Crystal & System & Theory & Remark & Initial-state O 1s binding-energy shift (relative to its element's mean in the defect-free film) [eV] & Initial-state O 1s binding-energy shift (relative to the same atom without the defect) [eV] \\
\hline
low-density non-crystalline InGaZnO4 (mass density 4.75 g/cm³) & O atom (neighbours Zn at 1.98 Å (which has 4 O), In at 2.10 Å (4 O), Zn at 2.11 Å (4 O), In at 2.17 Å (5 O); 2.49 Å from the defect) at an O vacancy (charge +2; the missing O was bonded to 1 In, 1 Ga and 1 Zn; nearest metals Ga at 2.1 Å, In at 2.5 Å, Zn at 2.5 Å, In at 3.3 Å and Ga at 3.4 Å) & DFT (r2SCAN) & not checked against measurements; a learned potential made the glass; without the cell's charged background, about 0.2 eV higher per unit of positive charge; with the core hole its sign may differ & 0.69 & 0.88 \\